Computed values

| Formula | Symmetry | System | Method | Peak n-type ZT at 600 K with the lattice thermal conductivity scaled from 300 K |
|---|---|---|---|---|
| Cs3 Na1 S2 | Ibam | - | derived from AMSET without the carriers' screening of phonons (r2SCAN's bands fitted to HSE06's, with spin-orbit coupling), and from the phonons' Boltzmann equation (r2SCAN+rVV10) | 0.188 |
| As1 Mg1 P1 Sn1 | Cc | temperature: 300 | derived from AMSET without the carriers' screening of phonons (r2SCAN's bands fitted to HSE06's, with spin-orbit coupling), and from the phonons' Boltzmann equation (r2SCAN+rVV10) | 0.077 |
| Bi1 Ga1 Se3 | P2_1/m | - | derived from AMSET without the carriers' screening of phonons (r2SCAN's bands fitted to HSE06's, with spin-orbit coupling), and from the phonons' Boltzmann equation (r2SCAN+rVV10) | 0.27 |
| Cu2 Ge1 Se4 Sr1 | Ama2 | - | derived from AMSET without the carriers' screening of phonons (r2SCAN's bands fitted to HSE06's, with spin-orbit coupling), and from the phonons' Boltzmann equation (r2SCAN) | 0.545 |